crystal & space group & method & result \\
\hline
C16H15BrN2O2 & P21 & r2SCAN+rVV10 & nearest neighbours (C–Br) 1.91 Å \\
Nb12PtGa3 & Pmmm & r2SCAN meta-GGA & colour CIELAB (L*) 83; colour CIELAB (a*) 0.00; colour CIELAB (b*) 5; colour CIELAB (C*) 5 \\
Li2PaWO6 & P-1 & r2SCAN meta-GGA & states at Fermi level with spin-orbit coupling 0.06 per eV per atom \\
Pb4Pt2Sb2O13 & Imm2 & r2SCAN meta-GGA & energy above hull 0.0 meV/atom; cohesive energy 4.32 eV/atom; density 9.64 g/cm³; formation energy with spin-orbit coupling -1.195 eV/atom \\
CsInP2Se7 & C2 & r2SCAN+rVV10 shifted to the HSE06 gap & calculated onset above band gap 0.26 eV; onset of direct absorption at 10 per μm 2.84 eV; direct absorption at 589 nm 0.00 per μm; efficiency of an ideal solar cell 0.5 μm thick by direct absorption 13.6 % \\
NbV3Te8 & Cm & r2SCAN+rVV10 & net magnetic moment 0.00 μB/atom \\
CrMn5 & Cmmm & r2SCAN meta-GGA & volume 14.7 Å³/atom \\
MnPd2O6 & P-31m & r2SCAN+rVV10 & calculated least direct gap 1.83 eV \\